crystal	symmetry	case	theory	remark	result
C2/m β-Ga₂O₃ with 8.33% Mo-for-Ga substitution (3.2×10²¹ dopants per cm³)	-	periodic array of neutral dopants, site beside 6 O, at the undoped r2SCAN lattice, no spin-orbit coupling	LAK on r²SCAN geometries	not checked against measurements	mean energy of the minority-spin Mo d level in the conduction band (above the valence band edge) 5.83 eV; bottom of the minority-spin Mo d level in the conduction band (above the valence band edge) 5.40 eV; top of the minority-spin Mo d level in the conduction band (above the valence band edge) 6.26 eV; occupation of the minority-spin Mo d state in the CB 0.0 %; share on Mo of the minority-spin Mo d level in the conduction band 75 %
single Ti atom on suspended monolayer h-BN with a B monovacancy, 4% biaxial tension applied	-	-	RPBE on r²SCAN+rVV10 geometries	the same calculation in r2SCAN+rVV10 missed its lab check	E_bind at the most favourable binding site, free-atom reference, positive when bound 11.28 eV; saddle-point energy for passing through, measured from the free-atom limit -10.52 eV; most favourable site energy, adatom on the perfect sheet taken as zero -10.69 eV; energy change from an adatom on the pristine sheet to the transition state for crossing the sheet -9.93 eV
hydroxylated (101) face of α-cristobalite SiO₂ with 4.9 OH nm⁻² present as single silanols	-	band of the wag of SiH2 bonded to I and O (mixed with the bend of OH bonded to Si; one mode per cell) at the reacting site after the step O-H* + SiH2I2 → O-SiH2I* + HI, 1.6 nm² cell	rev-vdW-DF2	not checked against measurements; the product may have lower forms	infrared intensity I⊥ (per cell, field perpendicular to the surface plane) 63 km/mol
a-In–Ga–Zn–O with cation ratio In:Ga:Zn = 10:1:1	-	O atom (bonded to 4 In; to 3 In without the defect; 3.98 Å from the defect) at an O vacancy holding one H (charge -1; as H on metal; the missing O was bonded to 3 In and 1 Zn; nearest metals In at 1.7 Å, In at 2.0 Å, In at 2.3 Å, In at 3.5 Å and In at 3.9 Å)	LAK on r²SCAN geometries	such values missed their lab check; a learned potential made the glass; it may ionize in a larger cell; metals trap two of the electrons, and in HSE06 such forms are almost never as stable as charge +1	¹⁷O NMR quadrupolar coupling parameter C_Q 2.15 MHz
reactant complex for Al(CH₃)₃ + cyclo[OSiH₂OSiH₂OSiH₂OSiH₂] → Al(OSiH₂OSiH₂OSiH₂OSiH₂CH₃)(CH₃)₂ in the gas phase	-	singlet; second reactant: a molecular model of a siloxane ring of four Si; surface modeled: silica	ωB97X-D3(BJ)	-	ΔS with respect to the free reactants at 298 K and 1 bar -186.6 J/(mol K); Hirshfeld charge of the first reactant fragment -0.21 e
gaseous BCl2	-	name: boron dichloride	PBE0-D3(BJ)//ωB97X-D3(BJ)	-	adiabatic ionization energy (AIE) 7.44 eV
4H-silicon carbide	-	defect pair of a fluorine interstitial and a fluorine interstitial, 4H polytype, charge 0, C1 symmetry, local vibrational mode: the 2nd highest of 2, in a phonon gap	DFT-r2SCAN	-	mode KE fraction on one C (1.57 Å from defect F) 0.45; mode localization (kinetic energy fraction) on the defect's F atom closest to C 0.09; mode KE fraction on one Si (1.67 Å from defect F) 0.07; mode localization (kinetic energy fraction) on the defect's F atom closest to Si 0.03; squared amplitude of the normalized mass-weighted eigenvector on a C atom close to the defect 0.03; mode KE fraction on one Si (1.83 Å from defect F) 0.03
the reaction CH3O* → CH3* + O* on Si-terminated IrSi(011) (axes b < a < c)	-	-	r²SCAN+rVV10//rev-vdW-DF2	the same calculation in rev-vdW-DF2 missed its lab check	activation energy from the adsorbed reactant 2.34 eV
polar orthorhombic (Pca21) ZrO2 with Tm on 18.8% of the cation sites and compensating vacancies on 4.69% of the O sites	-	stress-free, one quasi-random Zr26Tm6O61 cell	DFT (LDA)	not checked against measurements; the polar phase is strongly distorted	lattice parameter a 5.168 Å; b lattice parameter 5.081 Å; unit-cell parameter c 5.088 Å
rhodium metal	Fm-3m, #225	rhodium vacancy migration, self-diffusion	DFT-r2SCAN	not checked against measurements	activation energy for migration in three dimensions 1.88 eV
indium gallium zinc oxide	R3m, #160	nitrogen atom occupying an oxygen lattice site, ordered model, (3 Ga + 1 Zn)-coordinated O site, charge -1, no free-carrier scattering, 1e20 defects/cm³	PBEsol (partly with r²SCAN force constants) + T-matrix and Boltzmann transport	the same calculation in r2SCAN missed its lab check on dopants that give free carriers; the defect's scattering is probably a little low; the real, disordered material conducts heat much less well	κL (⊥ c, 300 K) 24.6 W/(m·K); κph(300 K) along c 17.9 W/(m·K)
clean molybdenum (110) surface	-	reaction AlMe2(OiPr) → C5H12AlO* + H* (by C-H scission; AlMe2(OiPr) = isopropoxodimethylaluminium), 1.12 nm² cell	RPBE//r²SCAN+rVV10	r2SCAN+rVV10 missed its lab check on barriers; a lower path may exist; other bonds change too	surface reaction barrier starting from the adsorbed state 0.37 eV; TS energy relative to separated reactants -0.45 eV; maximum barrier from a local minimum on the reaction path 0.50 eV
GaN (wurtzite), In content 33.3% of cation sites	-	(0001) film at -3% biaxial strain, one quasi-random Ga32In16N48 cell	DFT-PBEsol	the same calculation in r2SCAN+rVV10 missed its lab check	ε∞,⊥ 6.62; high-frequency relative permittivity ε∞ along c 7.05
β-gallium(III) oxide	C2/m, #12	tellurium atom occupying an oxygen lattice site, on the O site with 3 Ga neighbours at a mean 1.91 Å, net spin 0 μB at charge +6 and 1 μB at charge +5, in a metastable form at charge +6	HISS	it has rearranged away from the named sites; the same atoms are lower as another defect; one charge is never the lowest (negative U); an unsure charge correction; the host also self-traps holes; such values missed their lab check	Eem for hole capture at q = +5 (vertical, if radiative) 0.08 eV; vertical hole photoionization energy of the defect in charge state +6 4.09 eV
polar Pca2₁ phase of Hf₀.₅Zr₀.₅O₂ with 6.25 cat.% Y and 6.25 cat.% Ta	-	(001) film at +2% biaxial strain, one quasi-random Hf14Zr14Y2Ta2O64 cell, single domain, axis 1 the long one and 3 along the polarization as counted from fluorite	r²SCAN+rVV10	not checked against measurements	piezoelectric modulus d33,f of a laterally clamped film along the surface normal -6.63 pm/V
a-In–Ga–Zn–O with cation ratio In:Ga:Zn = 1:2:1	-	O atom (bonded to 3 Ga; 3.72 Å from the defect) at interstitial H (charge -1; as a hydroxyl; nearest metals Zn at 2.4 Å, Ga at 2.5 Å, Zn at 2.6 Å, Ga at 2.7 Å and Zn at 2.7 Å)	LAK on r²SCAN geometries	such values missed their lab check; a learned potential made the glass; it may ionize in a larger cell; metals trap two of the electrons, and in HSE06 such forms are almost never as stable as charge +1	¹⁷O NMR quadrupolar coupling parameter C_Q 5.38 MHz
slab model of the antipolar orthorhombic Pbca HfO₂ (011) surface (free-standing, 3 cation layers)	-	indexed on a 10.0 × 5.2 × 5.0 Å cell, bare	PBEsol on r²SCAN+rVV10 geometries	not checked against measurements; the film left that phase as it relaxed, and what it became depends on the search	slab energy in excess of the bulk crystal divided by the total area of both surfaces 1.324 J/m2; total energy relative to the bulk m-phase (P21/c) 1039.3 meV per cation; abs. face-to-face vacuum-level offset 0.00 eV
aluminum arsenide	F-43m, #216	in tension along [100], other stresses relaxed	HSE06 on r²SCAN geometries	the same calculation in r2SCAN missed its lab check	theoretical tensile strength (estimated at the strain of the r2SCAN stress peak) 26.3 GPa
tungsten carbide	P-6m2, #187	silicon diffusion via vacancies, on W's site, paired with a vacancy of W, rich limits set by the pure elements or spontaneous vacancies, ignoring other compounds	optB86b-vdW on r²SCAN geometries	the same calculation in r2SCAN missed its lab check; diffusion in real samples may be far faster	activation energy of diffusion with equilibrium vacancies, W-rich 9.21 eV; activation energy of diffusion with equilibrium vacancies, C-rich 8.72 eV
amorphous In-Zn oxide (In:Zn = 1:5)	-	O atom (bonded to 1 In and 3 Zn at 1.94 to 2.21 Å), defect-free, quenched sample 1	DFT-r2SCAN	such values missed their lab check; a learned potential made the glass	¹⁷O NMR quadrupolar coupling parameter C_Q -2.33 MHz; asymmetry ηQ of the quadrupole coupling tensor 0.07
otherwise H-terminated Si(110)	-	band of the twist of SiH2 bonded to Ge and Si (mixed with the rock of SiH3 bonded to Si; one mode per cell) at the reacting site after the step Si2H6(g) → Si2H5* + H* (at two bonded surface atoms (bare Ge and bare Ge)), 1.3 nm² cell	r²SCAN+rVV10	the product may have lower forms	fraction of the band's vibrational character from the assigned motion 74 %
dissociation of SeBr(NH₂)⁺ into SeBr⁺ and NH₂ in the gas phase	-	-	ωB97M-V//ωB97X-D3(BJ)	not checked against measurements	dissociation energy D_0 3.06 eV
formation of MoBr₃ and SiH₃Br from MoBr₄ and SiH₃ via gas-phase abstraction	-	-	transition-state theory with Eckart tunneling on ωB97M-V//ωB97X-D3(BJ)	not checked against measurements; in ωB97M-V at 300 °C it's limited by collisions, so only an upper bound; overstated, as the saddle lies below the reactants	log10 of the bimolecular rate constant in cm³/(molecule·s) at 100 °C (high-pressure limit) -9.4; log10 of the bimolecular rate constant in cm³/(molecule·s) at 200 °C (high-pressure limit) -9.3; log10 of the bimolecular rate constant in cm³/(molecule·s) at 300 °C (high-pressure limit) -9.3; log10 of the bimolecular rate constant in cm³/(molecule·s) at 400 °C (high-pressure limit) -9.4
baddeleyite (zirconium dioxide)	-	chlorine atom occupying an oxygen lattice site, charge +2, spin 1/2, on the O site with 3 Zr at a mean 2.09 Å, about C1 symmetry, nucleus: Cl with 2 O at 2.40 to 2.60 Å and 4 Zr at 2.45 to 2.95 Å, part of the defect, 2.4 Å from the atom with the most spin	PBEsol on HSE06 geometries	this charge is never the stable one; the isotropic part lacks core polarization; in a test radical the isotropic part was over 25% off the all-electron value	³⁵Cl isotropic HFCC 32.1 MHz; axial part b of the chlorine-35 hyperfine interaction (where A∥ = a + 2b) 36.2 MHz
TiN(111), with a full layer of O in the places of the next N, and H on one O in three	-	tetrakis(dimethylamido)hafnium adsorbed on a full inhibitor layer of trimethoxy(propyl)silane (bound by Si(nPr)(OMe)3 + H* → SiC5H13O2* + CH4O; 1.8 per nm²), 1.62 nm² cell	r²SCAN+rVV10	not checked against measurements	molecular adsorption energy (negative if bound) -0.99 eV
reaction Ru(CH2CHCHCH2)(PhEt)* → Ru(CH2CHCHCH2)* + PhEt* on Ru(0001) precovered with 3.8 NH per nm²	-	1.59 nm² cell, PhEt: ethylbenzene	optB88-vdW//rev-vdW-DF2	the same calculation in rev-vdW-DF2 missed its lab check on clean surfaces' barriers; the top lies below the separated reactants or products	activation energy from the adsorbed reactant -0.03 eV; apparent activation energy relative to the gas-phase reactant -2.06 eV
GeH₄ on free-standing monolayer MoS₂ with 1/16 of the top-layer S atoms removed	-	coverage 0.72 per nm², intact	r²SCAN+rVV10	-	total Bader charge summed over the adsorbate atoms, net of nuclear charge -0.01 e; E_vac(after adsorption) − E_vac(before adsorption) -0.02 eV
AlN(10-10), with one F on each top Al and one H on each top N, after adsorbing 1.1 HF per nm²	-	removal of one surface atom as AlF3(g), 0.93 nm² cell	HSE06//r²SCAN+rVV10	not checked against measurements; an upper bound	lowest removal energy found among the sites, with any ligands supplied by the surface 3.65 eV
anatase TiO₂ co-doped with 1 Gd and 1 Ta on Ti sites per 8 formula units	-	lowest arrangement found, stress-free, space group P1	r²SCAN+rVV10	not checked against measurements; 4f levels left out	O character of the VBM 0.97; Ti weight at the conduction band minimum (CBM) 0.91; Ta weight at the conduction band minimum (CBM) 0.06
clean wurtzite ZnO(10-10)	-	surface Zn atom (bonded to 3 O, and to Cl of the adsorbate; level with the adsorbate-free surface's top heavy atom; one of 3 alike) beside the adsorbed product of the step MoO2Cl* → MoO2* + Cl* (earlier: MoO2Cl2 dissociates at its bond to Cl), coverage 0.75 per nm²	r²SCAN ΔSCF on r²SCAN+rVV10 geometries	its lab check passed, but had no case like this; the product may have lower forms	zinc 2p3/2 core-electron binding energy shift (ΔCEBE) from the same level in the substrate 0.61 eV; Zn 2p3/2 XPS shift due to initial-state effects, measured from the substrate's own peak 0.48 eV; core-hole screening contribution to the Zn 2p3/2 BE shift relative to the substrate signal 0.13 eV
(-111) surface of β-ZrF₄	-	reaction Zr* + 4 F* + 4 Hhfac(g) → Zr vacancy + Zr(hfac)4(g) + 4 HF(g) at a top Zr atom (originally bonded to 6 F), 1.80 nm² cell	rev-vdW-DF2//r²SCAN+rVV10	r2SCAN+rVV10 missed its lab check on which materials etch	overall reaction energy, normalized per atom removed 1.82 eV
Si-doped SnO₂ (P42/mnm, 2.08% of Sn sites substituted, 5.7×10²⁰ cm⁻³)	-	periodic array of neutral dopants, at the undoped r2SCAN lattice, no spin-orbit coupling	DFT-r2SCAN	the same calculation in HSE06 missed its lab check	calculated doping-induced band gap change between the host-like band edges -0.119 eV